| crystal | symmetry | case | functional | remark | result |
|---|---|---|---|---|---|
| gold cluster containing 2 atoms, supported on copper(111) | - | minimum-energy surface-parallel geometry | r2SCAN+rVV10 | - | shortest Au-Au internuclear distance in the cluster 2.79 angstrom; d_min(Cu_surf) 2.50 angstrom; cluster charge by Bader (QTAIM) partitioning -0.57 e; net spin magnetisation of the cluster by Hirshfeld partitioning 0.0 Bohr magnetons; cluster/support interaction energy with the isolated cluster kept at its adsorbed geometry (positive for attraction) 4.93 eV |
| low-density amorphous InGaZnO₄ (5.53 g/cm³) | - | Zn atom (neighbours O at 1.86, 1.88 and 1.89 Å; nearest metal Ga at 2.94 Å; 3.48 Å from the defect) at interstitial H (charge +1; as a hydroxyl; nearest metals Ga at 2.4 Å, In at 2.7 Å, Ga at 2.8 Å, Zn at 2.9 Å and In at 3.5 Å) | LAK ΔSCF on r2SCAN geometries | not checked against measurements; a learned potential made the glass; without the cell's charged background, about 0.2 eV higher per unit of positive charge | E_B(Zn 2p) − ⟨E_B(Zn 2p, defect-free film)⟩ 0.43 eV |
| the gas-phase ion-pair formation e⁻ + IF3 → IF2⁺ + F⁻ + e⁻ | - | - | r2SCAN-D4//ωB97X-D3(BJ) | not checked against measurements | thermochemical threshold at 0 K 9.72 eV |
| orthorhombic Nb-Rh compound NbRh | Pmma | (111) single crystal, in-plane transport perpendicular to [011̄], fully diffuse surface scattering (p = 0) | PBEsol + a Boltzmann size-effect model | not checked against measurements; its bulk resistivity comes from a calculation that missed its lab check; the lattice has imaginary phonons at 295 K in one or more functionals | 295 K resistivity of a 5 nm-thick film 59.9 μΩ cm; 295 K resistivity of a 10 nm-thick film 53.9 μΩ cm; 295 K resistivity of a 20 nm-thick film 51.1 μΩ cm |
| amorphous InGaZnO_x (In/Ga/Zn molar ratio 1/3/2) | - | Ga atom (bonded to 4 O; 3.95 Å from the defect) at interstitial H (charge -1; as a hydroxyl; nearest metals Zn at 2.6 Å, In at 2.6 Å, In at 2.7 Å, Ga at 3.0 Å and Ga at 3.1 Å) | DFT-r2SCAN | not checked against measurements; a learned potential made the glass; metals trap two of the electrons, and in HSE06 such forms are almost never as stable as charge +1; without the cell's charged background, about 0.2 eV higher per unit of positive charge; with the core hole its sign may differ | initial-state gallium 1s core-electron binding energy minus its mean value in the film without defects 0.09 eV; initial-state chemical shift of the Ga 1s XPS binding energy from the same atom's defect-free value 0.01 eV |
| interstitially B-doped (101) twin boundary of C54-TiSi₂ | - | 1.24 nm⁻² solute, setting a < b < c | DFT-r2SCAN | the solute's site lies off the boundary plane | minimum B-Si distance 2.00 angstrom; minimum B-Ti distance 2.48 angstrom; boron solute charge by Bader partitioning -2.36 e; additional expansion perpendicular to the boundary plane vs. the clean boundary 0.05 angstrom |
| substitutionally doped 2H-MoS₂ (P63/mmc, As on S, site fraction 6.25%, N_As = 2.3×10²¹ cm⁻³) | - | layered crystal in bulk form, neutral dopant superlattice, r2SCAN+rVV10 cell parameters of the undoped host, SOC excluded | TASK on r2SCAN+rVV10 geometries | the same calculation in HSE06 missed its lab check | conductivity effective mass of the undoped host with an equal hole concentration in jellium 0.946 mₑ; bare plasma frequency ω_p of the pristine host at equal hole density in a uniform neutralising background 1.83 eV |
| planar-constrained hexagonal h-Al₀.₇₅Sc₀.₂₅N with 2.08% of the cations replaced by La | - | stress-free, Al₃₅Sc₁₂LaN₄₈ SQS supercell, one configuration | r2SCAN+rVV10 | - | mean q_B(Al) 2.51 e; mean q_B(Sc) 1.88 e; mean q_B(La) 1.75 e; mean q_B(N) -2.34 e |